Simulation summary

Compound & Case & Method & Remark & log10 θ$_{mol}$,eq (fractional, non-reactive) at 250 °C \\
\hline
methylated amorphous SiO2 (a model of SiOCH), with 2.8 Si-CH3 and 1.4 OH per nm² & tris(dimethylamino)silane adsorbed, 1.45 nm² cell, gas at 10 Pa & transition-state theory on r2SCAN+rVV10 & not checked against measurements; one patch of a glass that a learned potential made; the slab may have a lower form & -6.8 \\